Computed values

Calculations on the reaction Ti-O + HCl → Ti-Cl + H-O of one molecule with one Ti-O bond in amorphous phase of SrTiO3 (at one 1.8 Å bond picked for a low transition state, with the attacked Ti bonded to 5 O, and the leaving O to 2 Ti and 1 Sr at angles of 95° and 143° to the bond, before the molecule comes) with r²SCAN+rVV10 (remark: a learned potential made the glass) yield a q_Bader(attacked Ti) of 2.25 e and a leaving O Bader charge of -1.20 e. With RPBE on rescaled rev-vdW-DF2 geometries, we obtain for H in place of one Ru atom in the top plane of the Al/Ru-terminated RuAl(110) surface (H sits at the side of the vacancy, whose formation is included) (remark: the same calculation in rev-vdW-DF2 missed its lab check on pure metals) a ΔE_sub for H replacing Ru, gas-phase ½ H2 and solid Ru references of 0.02 eV and an energy change on moving the impurity to this site from an equivalent site 4.2 Å below the surface of -1.60 eV. Calculations on the reaction Ti(CH3)Cl3* + H* → Ti(CH3)Cl2* + HCl* on Al-terminated γ-TiAl(110) precovered with 8.8 H per nm² (in-plane cell area 1.37 nm²) with rev-vdW-DF2 (remark: this method missed its lab check on clean surfaces' barriers; only an estimate, as no saddle converged) yield an activation energy relative to the separately adsorbed reactants of 2.19 eV and a change in transition-state energy from the clean surface, with both energies relative to the gas of 0.28 eV. Calculations on an In atom (bonded to 5 O and 1 H; to 6 O without the defect; 2.02 Å from the defect) at an O vacancy with one H 2.6 Å away (charge -1; as H on metal; the missing O was bonded to 1 In, 1 Ga and 2 Zn; the metals nearest to the vacant site are Ga at 1.6 Å, In at 1.7 Å, Zn at 2.2 Å, Zn at 2.3 Å and Zn at 3.6 Å) in amorphous In-Ga-Zn oxide (In:Ga:Zn = 2:1:1) with r2SCAN meta-GGA (remark: not checked against measurements; a learned potential made the glass; metals trap two of the electrons, and in HSE06 such forms are almost never as stable as charge +1; without the cell's charged background, about 0.2 eV higher per unit of positive charge; with the core hole its sign may differ) yield an initial-state In 1s core-level binding energy shift relative to the In average in the defect-free film of -0.08 eV and a defect-induced initial-state shift in the In 1s binding energy of the same atom of 0.10 eV.